Simulation summary

IrCo2 in P-3m1, no. 164, (11-20) surface plane, 6.6 Å thick layer / DFT-PBE / mean nearest-neighbour distance: 2.422 Å / extent of the slab's atomic coordinates along the surface normal: 5.139 Å / minimum atomic pair distance r_min: 2.358 Å
AgCrTe2 in R3m, no. 160, (11-20) surface plane, 6.2 Å thick layer / DFT-PBE / mean nearest-neighbour distance: 2.693 Å / extent of the slab's atomic coordinates along the surface normal: 4.538 Å / minimum atomic pair distance r_min: 2.656 Å